rhombohedral Ag3GaBi3S8 (R-3m), neutral V_Bi, 30 atoms per supercell, pure elements as reference / PET-OMAD-S (machine-learned potential) / formation energy: 2.93 eV
HfTiSe3Te (Pm), neutral Se vacancy (site 2 of 3), 24-atom cell, from the pure elements / optB88-vdW (remark: doubtful: it includes the strain energy of another functional's geometry) / formation energy: 2.91 eV
monoclinic Au6Cu2Ga (C2/m), neutral Au_Ga, 36 atoms per supercell, pure elements as reference / DFT-r2SCAN / formation energy: 0.37 eV
trigonal Ba3ScBi2O9 (P-3m1), neutral V_Bi, 30 atoms per supercell, pure elements as reference / PET-OMAD-S (machine-learned potential) / formation energy: 8.08 eV
triclinic RbAuS2O8 (P-1), neutral V_O (site 2 of 4), 36 atoms per supercell, pure elements as reference / MACE-MPA-0 (machine-learned potential) / formation energy: 1.80 eV
orthorhombic Cs2AuBi (Cmcm), neutral V_Cs, 32 atoms per supercell, pure elements as reference / SevenNet-0 (machine-learned potential) / formation energy: 0.69 eV
trigonal GaBPSb (P3m1), neutral V_Sb, 36 atoms per supercell, pure elements as reference / r²SCAN+rVV10 / formation energy: 4.18 eV
monoclinic ordered ZnSe0.125Te0.875 (Cm), neutral F_i, 32 atoms per supercell, pure elements as reference / SevenNet-0+D3(BJ) (machine-learned potential) / formation energy: -2.16 eV
monoclinic Ge3Si4C3 (Cm), neutral V_Si (next to 2 C), 30 atoms per supercell, pure elements as reference / DFT-PBEsol (remark: doubtful: two programs disagree under PBEsol) / formation energy: -0.30 eV
Zr3TiN4 (I4/mmm), neutral N vacancy (next to 1 Ti and 5 Zr), 32-atom cell, from the pure elements / DFT-PBEsol / formation energy: 3.40 eV
MgHf3N4 (Pm-3m), neutral N vacancy (next to 6 Hf), 32-atom cell, from the pure elements / OFR2 (remark: doubtful) / formation energy: 4.08 eV
RbKMgH4 (I4mm), neutral K antisite on the Rb site, 63-atom cell, from the pure elements / PBEsol+D3(BJ) (remark: doubtful: it includes the strain energy of another functional's geometry) / formation energy: 0.00 eV